First-principles data

| crystal | space group | case | functional | Ziman resistivity ρe-ph at T = 77 K (r²SCAN plus SOC correction, if any) [μΩ-cm] |
|---|---|---|---|---|
| ordered Hf0.5Zr0.5Ru | Fm-3m | spin-orbit: if heavy | the Boltzmann equation for a metal (r²SCAN, scaled by Ziman's formula, with PBEsol's spin-orbit correction) | 0.92 |